TiSn$_{3}$S$_{4}$Te$_{2}$Se$_{2}$ (C2/m) | PET-OMAD-S (machine-learned potential) | heat of formation: -0.51 eV atom⁻¹
trigonal Se, neutral interstitial Se, 27-atom supercell, referenced to the pure elements | PBE+D3 (remark: doubtful: it includes the strain energy of another functional's geometry) | formation energy E$_{f}$: 2.45 eV